Simulation summary

1. PtSi on top of CdS(0001): r2SCAN interfacial energy σ 0.88 J/m2
2. CaSi on top of diamond(110): r2SCAN interfacial energy σ 3.51 J/m2
3. InPS4(100) [I-4] on top of CdZnTe2(001) [P-4m2] [zincblende (100)]: r²SCAN+rVV10 interface separation energy 0.15 J/m2, shortest distance across the interface 2.46 Å, interface dipole -0.49 eV
4. Mg3NF3(100) [Pm-3m]/InSe(0001) [P63/mmc]: r²SCAN+rVV10 with HSE06 band edges valence-band edge of the film above that of the substrate -0.38 eV, conduction-band edge of the film above that of the substrate 3.98 eV
5. GaAs/InAlAs (12.5% In), pseudomorphic on GaAs(110): HSE06 + SOC conduction-band edge of the second layer above that of the first layer 0.097 eV, valence-band edge of the first layer above that of the second layer 0.411 eV, calculated energy gap of the first layer 1.304 eV, calculated energy gap of the second layer 1.813 eV
6. Zr3Al3C5(0001) [P63/mmc] on top of HfC(100) [Fm-3m]: r²SCAN+rVV10 interface separation energy 2.17 J/m2, shortest distance across the interface 1.94 Å, work function difference (film minus the substrate) -1.47 eV
7. LaZn5 on top of Ge(100): r2SCAN interfacial energy σ 0.40 J/m2
8. InP/In0.6875Ga0.3125As0.5625P0.4375, pseudomorphic on InP(001): HSE06 + SOC conduction-band edge of the second layer above that of the first layer -0.201 eV, valence-band edge of the first layer above that of the second layer -0.299 eV, calculated energy gap of the first layer 1.384 eV, calculated energy gap of the second layer 0.884 eV
9. crystalline TaTi on amorphous Al2O3 with 2 O/nm² between them: r2SCAN (remark: a learned potential made the glass) vacuum work function of the separated metal slab 4.290 eV, unrelaxed work of separation 3.568 J/m2
10. TiC on top of β-Ga2O3(010): r2SCAN interfacial energy σ 0.95 J/m2
11. ZrH2(101) [I4/mmm] on top of LiNbO2(0001) [P63/mmc]: r²SCAN+rVV10 (remark: this method failed a lab check: work of separation) interface separation energy 0.73 J/m2
12. Hf(10-11) [P63/mmc] on top of Sn(100) [I41/amd]: r²SCAN+rVV10 interface separation energy 3.11 J/m2, shortest distance across the interface 2.99 Å, work function difference (film minus the substrate) -0.09 eV
13. Sb(01-15) [R-3m] on top of Mo5Si3(110) [I4/mcm]: r²SCAN+rVV10 interface separation energy 2.22 J/m2, shortest distance across the interface 2.62 Å, work function difference (film minus the substrate) -0.33 eV
14. F-43m GaN(110) on Pm-3m SrTiO3(110): r²SCAN+rVV10 with HSE06 band edges valence-band edge of the film above that of the substrate 1.37 eV, conduction-band edge of the film above that of the substrate 1.03 eV; vs experiment: the interface of GaN with SrTiO3: valence band offset 0.1 eV (GaN's edge is the higher, MBE film, XPS), conduction band offset 0.2 eV (GaN's edge is the higher, MBE film, XPS)
15. Ir2Si(001) [Pnma] on top of V3B4(001) [Immm]: r²SCAN+rVV10 interface separation energy 4.81 J/m2, shortest distance across the interface 2.25 Å, work function difference (film minus the substrate) 1.10 eV
16. ScGa2 on 3C-SiC(001): r2SCAN interfacial energy σ 1.75 J/m2